Calculated properties

r²SCAN run on 3C-SiC (F-43m), P on Si's site next to a vacancy of C, in its lowest form at each charge (remark: not checked against measurements) finished: lowest principal value of the force dipole tensor at defect charge q = +1, Fermi level at the top of the valence band (positive when it dilates the crystal) = -11.3 eV, intermediate principal double-force moment of the defect (elastic dipole, positive = expansive), charge +1, Fermi level at the top of the valence band = -11.3 eV, largest principal value of the elastic dipole tensor in charge state +1 with the Fermi level at the VBM (positive for lattice expansion) = 15.1 eV